Simulation summary

La4Ti3O12 (R-3) | r2SCAN | lattice parameter a 5.562 angstrom | lattice constant c 26.21 angstrom | density 6.321 g/cm³ | average nearest-neighbor distance ⟨dNN⟩ 2.020 angstrom | distance from titanium to the closest atom in its first coordination shell 1.862 angstrom | longest Ti bond length in the first coordination shell 2.100 angstrom [expt.: a = 5.551, c = 26.178 Å (12R)]
BeHgS2 (P-4m2) | r2SCAN | lattice parameter a 3.711 angstrom | lattice constant c 5.680 angstrom | density 5.810 g/cm³ | average nearest-neighbor distance ⟨dNN⟩ 2.254 angstrom | distance from mercury to the closest atom in its first coordination shell 2.544 angstrom | longest Hg bond length in the first coordination shell 2.544 angstrom
rutile vanadium(IV) oxide, biaxial ε∥ = +0.75%, (110) plane | r2SCAN | lattice parameter a 4.552 angstrom | lattice constant c 2.851 angstrom | density 4.663 g/cm³ | average nearest-neighbor distance ⟨dNN⟩ 1.916 angstrom | distance from oxygen to the closest atom in its first coordination shell 1.912 angstrom | longest O bond length in the first coordination shell 1.950 angstrom [expt.: unstrained VO2 (C4 (rutile) type, P42/mnm): a = 4.55 Å; unstrained VO2 (tetragonal, P42/mnm): density 4.65 g/cm³ (theoretical density)]
HfVSi2O7 (C2), at a pressure of 1.5 GPa | HSE06 | lattice parameter a 6.510 angstrom | cell length b 8.490 angstrom | lattice constant c 4.702 angstrom | density 5.196 g/cm³ | average nearest-neighbor distance ⟨dNN⟩ 1.704 angstrom | distance from silicon to the closest atom in its first coordination shell 1.599 angstrom
wurtzite beryllium monosulfide | r2SCAN+D3(BJ) | lattice parameter a 3.418 angstrom | lattice constant c 5.637 angstrom | density 2.391 g/cm³ | average nearest-neighbor distance ⟨dNN⟩ 2.098 angstrom | minimum Be–neighbor distance d_min 2.098 angstrom [expt.: BeS (ZnS type, F-43m): density 2.36 g/cm³]
LaHfSbO6 (P312) | r2SCAN | lattice parameter a 5.394 angstrom | lattice constant c 5.153 angstrom | density 6.844 g/cm³ | average nearest-neighbor distance ⟨dNN⟩ 2.056 angstrom
ordered BaCaSi0.5Ge0.5S4 (Pm) | HSE06 | lattice parameter a 6.624 angstrom | cell length b 6.737 angstrom | lattice constant c 8.371 angstrom | density 3.323 g/cm³ | average nearest-neighbor distance ⟨dNN⟩ 2.387 angstrom | β (conventional cell) 107.7 °
TiCoCuAl (Pmm2) | PBEsol | lattice parameter a 2.643 angstrom | cell length b 3.848 angstrom | lattice constant c 5.029 angstrom | density 6.407 g/cm³ | average nearest-neighbor distance ⟨dNN⟩ 2.403 angstrom
Ba2ScAsO6 (Fm-3m) | r2SCAN | lattice parameter a 8.012 angstrom | density 6.335 g/cm³ | average nearest-neighbor distance ⟨dNN⟩ 2.091 angstrom
MgZn2SSe2 (Imm2) | r2SCAN | lattice parameter a 3.992 angstrom | cell length b 4.011 angstrom | lattice constant c 17.01 angstrom | density 4.208 g/cm³ | average nearest-neighbor distance ⟨dNN⟩ 2.425 angstrom
Ca2HgF6 (Immm) | r2SCAN | lattice parameter a 3.866 angstrom | cell length b 5.486 angstrom | lattice constant c 11.65 angstrom | density 5.308 g/cm³ | average nearest-neighbor distance ⟨dNN⟩ 2.362 angstrom | average distance from Ca to its 8 nearest neighbors 2.360 angstrom
gamma-Ge3N4 (Fd-3m) | r2SCAN | lattice parameter a 8.215 angstrom | density 6.563 g/cm³ | average nearest-neighbor distance ⟨dNN⟩ 1.921 angstrom | average distance from Ge to its 4 nearest neighbors 1.958 angstrom [expt.: a = 8.213 Å (γ, spinel), density 6.57 g/cm³ (γ, spinel)]
InAlAsSb (Pmm2), +2.4% uniaxial strain along [010] | r2SCAN | lattice parameter a 4.316 angstrom | cell length b 4.443 angstrom | lattice constant c 12.07 angstrom | density 4.858 g/cm³ | average nearest-neighbor distance ⟨dNN⟩ 2.626 angstrom | distance from arsenic to the closest atom in its first coordination shell 2.510 angstrom
BaSn2O3 (C2/c) | r2SCAN | lattice parameter a 5.691 angstrom | cell length b 10.82 angstrom | lattice constant c 8.150 angstrom | density 5.595 g/cm³ | average nearest-neighbor distance ⟨dNN⟩ 2.163 angstrom | β (conventional cell) 90.75 °
HfPdNiAl (F-43m) | r2SCAN | lattice parameter a 6.231 angstrom | density 10.18 g/cm³ | average nearest-neighbor distance ⟨dNN⟩ 2.698 angstrom
HfScAu8Zn2 (P-1) | r2SCAN | lattice parameter a 4.997 angstrom | cell length b 6.990 angstrom | lattice constant c 7.115 angstrom | density 15.30 g/cm³ | average nearest-neighbor distance ⟨dNN⟩ 2.772 angstrom | distance from zinc to the closest atom in its first coordination shell 2.698 angstrom
Si2S3O (C2), biaxial ε∥ = +1%, (010) plane | HSE06 | lattice parameter a 9.744 angstrom | cell length b 5.680 angstrom | lattice constant c 5.317 angstrom | density 2.199 g/cm³ | average nearest-neighbor distance ⟨dNN⟩ 1.881 angstrom | distance from sulfur to the closest atom in its first coordination shell 2.118 angstrom
OsRuFe2P8 (C2/m), +1% uniaxial strain parallel to [001] | HSE06 | lattice parameter a 10.02 angstrom | cell length b 5.597 angstrom | lattice constant c 7.682 angstrom | density 6.661 g/cm³ | average nearest-neighbor distance ⟨dNN⟩ 2.255 angstrom | distance from iron to the closest atom in its first coordination shell 2.253 angstrom
CaBi2ZrO6 (R3), at a pressure of 1.5 GPa | r2SCAN | lattice parameter a 5.906 angstrom | lattice constant c 14.70 angstrom | density 7.240 g/cm³ | average nearest-neighbor distance ⟨dNN⟩ 2.160 angstrom | distance from zirconium to the closest atom in its first coordination shell 2.046 angstrom | longest Zr bond length in the first coordination shell 2.196 angstrom
scheelite-type calcium molybdenum oxide (I41/a) | r2SCAN | lattice parameter a 5.236 angstrom | lattice constant c 11.39 angstrom | density 4.253 g/cm³ | average nearest-neighbor distance ⟨dNN⟩ 1.891 angstrom | average distance from Ca to its 8 nearest neighbors 2.458 angstrom [expt.: a = 5.226, c = 11.43 Å (scheelite, 298 K, X-ray diffraction), density 4255 kg/m³ (tetragonal 4/m, single crystal)]
silver indium ditelluride (I-42m), biaxial ε∥ = -1%, (110) plane | r2SCAN | lattice parameter a 6.335 angstrom | lattice constant c 13.73 angstrom | density 5.760 g/cm³ | average nearest-neighbor distance ⟨dNN⟩ 2.680 angstrom | distance from indium to the closest atom in its first coordination shell 2.849 angstrom | longest In bond length in the first coordination shell 2.858 angstrom [expt.: unstrained AgInTe2 (chalcopyrite, I-42d): density 6.12 g/cm³ (X-ray)]
Cs2PdH4 (P42/mnm), +1.2% uniaxial strain parallel to [001] | r2SCAN | lattice parameter a 6.182 angstrom | lattice constant c 9.030 angstrom | density 3.621 g/cm³ | average nearest-neighbor distance ⟨dNN⟩ 2.078 angstrom | distance from hydrogen to the closest atom in its first coordination shell 1.648 angstrom | longest H bond length in the first coordination shell 1.650 angstrom
GaBNSb (P3m1), biaxial ε∥ = +1.2%, (0001) plane | r2SCAN | lattice parameter a 3.497 angstrom | lattice constant c 5.816 angstrom | density 5.831 g/cm³ | average nearest-neighbor distance ⟨dNN⟩ 1.870 angstrom | distance from boron to the closest atom in its first coordination shell 1.562 angstrom | longest B bond length in the first coordination shell 1.562 angstrom
potassium tribromide (P-1) | HSE06 | lattice parameter a 6.568 angstrom | cell length b 6.882 angstrom | lattice constant c 8.653 angstrom | density 2.843 g/cm³ | average nearest-neighbor distance ⟨dNN⟩ 2.728 angstrom